- CdZnSSe in P3m1, (11-20) surface, 4.0 Å film: PBE0@PBE EA 2.95 eV
- BiSb3Se2Te4 in Pm, sheet, 2 layers: DFT-LDA (remark: doubtful) EA 4.47 eV
- HgP4 in P21/c, (010) surface, 15.6 Å film: GGA-PBEsol EA 4.52 eV
- (1 1 0)-oriented ZrPtSi surface in F-43m, t_film = 10.7 Å: GGA-PBEsol EA 3.79 eV
- GeBiSbSe4 in R3m, 2D slab, 1L nanosheet: rev-vdW-DF2 (remark: doubtful) EA 5.07 eV
- (10-10)-oriented PbCdTe2 surface in R-3m, t_film = 7.8 Å: DFT-LDA EA 4.43 eV
- (0 1 0)-oriented Ba2Bi2O2Se3 surface in C2/m, t_film = 4.2 Å: GGA-PBE EA 2.39 eV
- GaAl2P2N in Imm2, (100) surface, 9.0 Å film: r2SCAN meta-GGA EA 4.24 eV
- Al2CS in R3m, (11-20) surface, 5.2 Å film: GGA-PBE EA 4.34 eV
- (11-20)-oriented KCaCO3F surface in P-6m2, t_film = 10.3 Å: vdW-DF-cx EA 1.31 eV
- HfO2 in Pca21, (100) surface, 10.6 Å film: DFT-LDA EA 3.32 eV; vs experiment: HfO2 (phase not stated): electron affinity = 2.7 eV
- (1 0 0)-oriented ordered Ga0.5Al0.5P surface in P-4m2, t_film = 13.6 Å: HSE06@PBE EA 4.19 eV
- In6Se5S in Cm, 2D slab, 2 monolayers: DFT-LDA EA 4.75 eV
- SiO2, thin film exposing the (0001) face, approx. thickness 7 Å, S instead of the outermost O: HSE06@PBE EA 3.88 eV
- (0 1 0)-oriented ordered Mg0.25Zn0.75O surface in Amm2, t_film = 11.9 Å: GGA-PBE EA 5.80 eV
- (0 0 1)-oriented Cd2P3Cl surface in C2/c, t_film = 11.3 Å: GGA-PBE EA 4.94 eV